Calculated properties

| Crystal | Space group | System | Theory | Remark | ΔE$_{sub}$ [eV] |
|---|---|---|---|---|---|
| trigonal SrAl$_{2}$Si$_{2}$ | #164 | In incorporated on the Si sublattice, substituted fraction x = 1/12 | r2SCAN meta-GGA | doubtful: it includes the strain energy of another functional's geometry | 1.05 |
| InBP2 | R3m | Hg substituting for In, 1 in 7 | DFT (PBEsol) | - | 0.27 |
| hexagonal Ti$_{2}$NCl | #187 | O incorporated on the N sublattice, substituted fraction x = 1/9 | DFT-LDA | doubtful: it includes the strain energy of another functional's geometry | -1.40 |
| MgZnSn2O6 | R3 | Sb substituting for Sn (site 2 of 2), 1 in 8 | DFT (PBEsol) | doubtful | 1.70 |